Simulation summary

[HSE06+D3] trigonal Al4 Cl4 S3 Se1 (P3m1): elastic modulus C44 = 2.50 GPa, enthalpy of mixing ΔH_mix from the P3m1 end members AlSCl and AlSeCl = 1.898 meV per atom, isotropic Poisson ratio (VRH) = 0.275
[r2SCAN] Zr4Ag (I4/mmm), neutral Zr-on-Ag antisite, 25-atom cell: density of states within about 0.4 eV of the Fermi energy = 1.154 states/eV per atom
[rev-vdW-DF2] monoclinic Ag5 Ba6 Ga1 (C2/m), neutral point defect V_Ba (14-fold site), supercell of 24 atoms (remark: doubtful: the cell, or its vacuum, may be too small for this result): density of states within about 0.4 eV of the Fermi energy = 0.725 states/eV per atom
[HSE06] triclinic ordered In0.5Al0.5P0.25Sb0.75 (P1): calculated max. energy gap near E_F = 0.855 eV, calculated energy gap between occupied and unoccupied states = 0.855 eV